Simulation summary

A (100)-oriented surface of CaNiP2Zn (I-4m2) (slab thickness = 3.9 Å) was studied in PBE, where its computed band gap equals 0.00 eV.

Within PBEsol, a Sb-for-Si substitution in wurtzite CSi (biaxial ε_∥ = -0.75% on (0001), 12.5% Sb) is found to have a lattice constant a of 3.052 Å, a lattice constant c of 5.233 Å, a mean distance from the doped site to its 4 nearest neighbours of 2.060 Å and a change in volume per atom of 3.198 %.

A (110)-oriented surface of AuCoSb4 (P2/m) (slab thickness = 6.3 Å) was studied in PBEsol, where its density of states within about 0.2 eV of the Fermi level equals 0.491 states/eV per atom.

WMo2ReSe8 (Pmm2) was studied in PBE, where its density of states within about 0.4 eV of the Fermi level equals 0.227 states/eV per atom.

A neutral Na vacancy defect (11-fold site) in CuNa3O2 (Ibam) (24 atoms/cell) was studied in PBEsol, where its net spin moment of the cell equals 1 μB and its largest spin moment on one atom equals 0.265 μB.

Within PBE, Sr6AlGaN6 (P-6) is found to have a bulk modulus of 59 GPa.

Within HSE06, the (110) surface of PbSn4Te5 (I4/mmm) (9.7 Å film) is found to have a computed band gap of 0.78 eV.

Within PBE+D3(BJ), a (010)-oriented surface of GeO4Sn (Cmmm) (slab thickness = 9.8 Å) is found to have a computed smallest direct gap of 0.870 eV.